Computed values

Formula & Space group & Case & Method & Remark & Result \\
\hline
MoCoSi4 & P4/mmm & - & PBE & - & density of states N(E) averaged over approximately E$_{F}$ ± 0.2 eV 0.361 states/eV per atom \\
Ru$_{3}$Co$_{2}$Ga$_{5}$ & R$\bar{3}$m & under biaxial strain of +3% in the (0001) plane, other dimensions fixed & r2SCAN & doubtful & density of states N(E) averaged over approximately E$_{F}$ ± 0.2 eV 0.550 states/eV per atom \\
Hf$_{2}$N (dihafnium nitride) & P4$_{2}$/mnm & - & PBE & - & density of states N(E) averaged over approximately E$_{F}$ ± 0.2 eV 0.416 states/eV per atom \\
Ta2SnS6 & - & sheet & PBEsol & - & density of states N(E) averaged over approximately E$_{F}$ ± 0.2 eV 0.205 states/eV per atom \\
PdCo$_{3}$Si$_{4}$ & R3 & - & rSCAN & - & density of states N(E) averaged over approximately E$_{F}$ ± 0.2 eV 0.411 states/eV per atom \\
MoN & P63/mmc & -1% biaxial strain in the (0001) plane & PBE+rVV10L & - & density of states N(E) averaged over approximately E$_{F}$ ± 0.2 eV 0.382 states/eV per atom \\
TiWSi4 & F222 & +0.8% biaxial strain in the (001) plane & PBEsol & - & density of states N(E) averaged over approximately E$_{F}$ ± 0.2 eV 0.334 states/eV per atom; strain energy E$_{s}$ 1.593 meV per atom; mean in-plane normal stress in the tension-positive convention 2.546 GPa \\
CoZnTe$_{2}$ & P3m1 & biaxially strained by +1.5% in the (11$\bar{2}$0) plane & PBEsol & - & density of states N(E) averaged over approximately E$_{F}$ ± 0.2 eV 0.678 states/eV per atom; mean Fermi speed 2.576 10⁵ m/s; spin polarisation near the Fermi level -39.73 %; maximum atom-resolved spin moment 1.795 Bohr magnetons; strain energy E$_{s}$ 2.634 meV per atom; mean in-plane normal stress in the tension-positive convention 1.116 GPa \\
IrCu & Pm-3m & - & PBEsol & - & density of states N(E) averaged over approximately E$_{F}$ ± 0.2 eV 1.749 states/eV per atom; mean Fermi speed 3.138 10⁵ m/s; relative total energy (P$\bar{1}$ phase taken as zero) -163.2 meV per atom \\
orthorhombic NiGe & Pnma & +1.6% uniaxial strain along [100] & r2SCAN & - & density of states N(E) averaged over approximately E$_{F}$ ± 0.2 eV 0.255 states/eV per atom \\
CoNiTe$_{2}$ & P$\bar{3}$m1 & - & PBEsol & - & density of states N(E) averaged over approximately E$_{F}$ ± 0.2 eV 0.803 states/eV per atom; mean Fermi speed 3.327 10⁵ m/s \\
CoFe$_{2}$ & Fmmm & biaxially strained by -1% in the (001) plane & PBEsol & - & density of states N(E) averaged over approximately E$_{F}$ ± 0.2 eV 0.719 states/eV per atom; mean Fermi speed 3.738 10⁵ m/s; spin polarisation near the Fermi level -37.81 %; maximum atom-resolved spin moment 2.503 Bohr magnetons \\